Calculated properties

With r²SCAN, we obtain for Y₃TaO₇ (P1) a ΔEf of -3.60 eV atom⁻¹.